When the (100) surface of NiZnSn8 (space group C222) (12.9 Å film) is calculated with PET-OMat-S (machine-learned potential), the specific surface energy is 0.49 J/m2.
We ran PET-OMat-S (machine-learned potential) on the (001) surface of CoNi2Si6 (space group Immm) (22.6 Å film) and found that its specific surface energy is 1.32 J/m2.
When the (11-20) face of In<sub>3</sub>P<sub>2</sub>As (space group P3m1, #156) (8.3 Å thick film) is calculated with DFT-PBE (remark: doubtful: it includes the strain energy of another functional's geometry), the specific surface energy is 0.54 J/m2.
We ran DFT (LDA) on the (11-20) face of hafnium titanium carbide (HfTiC) (space group R3m, #160) (7.9 Å thick film) (remark: doubtful: it includes the strain energy of another functional's geometry) and found that its specific surface energy is 3.28 J/m2.
We ran MACE-MPA-0 (machine-learned potential) on the (010) face of platinum palladium silicide (PtPd<sub>5</sub>Si<sub>3</sub>) (space group Amm2, #38) (16.7 Å thick film) and found that its specific surface energy is 1.42 J/m2.
We ran MACE-MPA-0 (machine-learned potential) on the (100) face of BiSi<sub>2</sub>NbO<sub>8</sub> (space group I-4m2, #119) (3.4 Å thick film) and found that its specific surface energy is 0.64 J/m2.
We ran DFT-PBEsol on the (100) surface of Si5C (space group Imm2) (3.5 Å film) and found that its specific surface energy is 1.12 J/m2.
When the (100) face of copper gallium oxide (CuGaO<sub>2</sub>) (space group Pna2<sub>1</sub>, #33) (10.7 Å thick film) is calculated with DFT-PBEsol, the specific surface energy is 0.79 J/m2.